First-principles data

crystal	case	functional	remark	result
bare Mo(110) slab	S atom (bonded to 4 Mo of the surface) of reacted SO2 (split into 2 × O (on Mo) and S (on Mo)), coverage 0.89 per nm²	PBEsol ΔSCF on r²SCAN+rVV10 geometries	other products may be lower	BE(S 2p3/2) relative to the Fermi edge with single-line experimental calibration 161.72 eV
trimethylsilylated α-cristobalite SiO₂(101) (2.4 OSiMe3/nm², 2.4 OH/nm²)	S atom (in F3S; bonded to 3 F, and to C of the surface) of reacted SF4 (split into CH3F3S (with CH3 from the slab, with no bond to the surface) and F (on Si)), coverage 0.61 per nm²	PBEsol ΔSCF on r²SCAN+rVV10 geometries	its lab check passed, but had no case like this; one of several forms of this termination; other products may be lower	S 2p3/2 BE (vs. E_vac of the adsorbate-free surface, one-point calibration to experiment) 173.10 eV
GaN(10-10), with one NH2 on each top Ga and one H on each top N	S atom (in SH; bonded to H, and to Ga of the surface; accepting 2 H bonds from N, donating an H bond to N) of the adsorbed product of the step NH2* + H2S → SH* + NH3, coverage 1.01 per nm²	r²SCAN ΔSCF on r²SCAN+rVV10 geometries	its lab check passed, but had no case like this; the product may have lower forms	S 2p3/2 BE (vs. E_vac of the adsorbate-free surface, one-point calibration to experiment) 166.12 eV
amorphous Al2O3 on amorphous InGaZnO4	added S atom (bonded to 2 Al at 2.21 to 2.43 Å and 2 In at 2.46 to 2.47 Å; 0.3 Å into the amorphous Al2O3 from the interface) at an O vacancy with added S (charge 0; 0.3 Å into the amorphous Al2O3 from the interface) in a stack	r²SCAN ΔSCF on HSE06 geometries	atoms' shifts narrowly missed their lab check; one small model of the interface; includes a wider rearrangement of the stack	core-level S 2p3/2 binding energy (on a scale that puts the mean O 1s line of the amorphous Al2O3 at 531 eV, calibrated to one measured line of each element) 161.88 eV
OH/H-terminated Si(100)-(2×1) (one of each per dimer, all OH on the same side of the dimer row)	S atom (in Cl2S, which has no bond to the surface; bonded to 2 Cl) of reacted SOCl2 (split into Cl2S (with no bond to the surface) and O (on Si)), coverage 0.85 per nm²	r²SCAN ΔSCF on r²SCAN+rVV10 geometries	its lab check passed, but had no case like this; the surface is metastable, as it has a lower form; other products may be lower; less sure, as electrons probably drifted into a level that the hole pulls down; a charge-transfer final state, so the main line may lie higher	S 2p3/2 BE (vs. E_vac of the adsorbate-free surface, one-point calibration to experiment) 168.82 eV
Ge(100)-(2×1), with one SH and one H on each dimer, and every SH on the same side of the row	surface S atom (bonded to Ge, and to W of the adsorbate; 0.1 Å above the adsorbate-free surface's top heavy atom) beside the adsorbed product of the step S-H* + WF6 → S-WF5* + HF, coverage 0.78 per nm²	PBEsol ΔSCF on r²SCAN+rVV10 geometries	its lab check passed, but had no case like this; the product may have lower forms; less sure, as electrons probably drifted into a level that the hole pulls down	S 2p3/2 BE (vs. E_vac of the adsorbate-free surface, one-point calibration to experiment) 166.90 eV
hydroxylated (1̄11) face of monoclinic-phase HfO₂ bearing 2.3 terminal and 2.3 bridging OH groups per square nanometer	S atom (in COS; bonded to C, and to Hf of the surface) of reacted COS (turned into CHO2S (with OH from the slab, on Hf)), coverage 0.76 per nm²	r²SCAN ΔSCF on r²SCAN+rVV10 geometries	its lab check passed, but had no case like this; other products may be lower	S 2p3/2 BE (vs. E_vac of the adsorbate-free surface, one-point calibration to experiment) 167.40 eV
Al2SiO5 on GaN(0001)	added S atom (bonded to 3 Ga at 2.23 to 2.25 Å; 0.6 Å into the GaN from the interface at the N face (000-1) of GaN) at an N dangling bond (backed by three Ga) with S in place of the N (charge 0; 0.6 Å into the GaN from the interface at the N face (000-1) of GaN) in a stack	r²SCAN ΔSCF on HSE06 geometries	atoms' shifts narrowly missed their lab check; one small model of the interface	S 2p3/2 core-level energy below the GaN valence band maximum, with one-point calibration to experiment 160.46 eV
hydroxylated monoclinic ZrO2(-111), with 4.5 bridging OH per nm²	S atom (bonded to H and C, and to Zr of the surface; donating an H bond to O) of intact adsorbed BuSH, coverage 0.75 per nm²	PBEsol ΔSCF on r²SCAN+rVV10 geometries	its lab check passed, but had no case like this; at best metastable, as a reacted form is lower; a bond of the surface opens	S 2p3/2 BE (vs. E_vac of the adsorbate-free surface, one-point calibration to experiment) 167.59 eV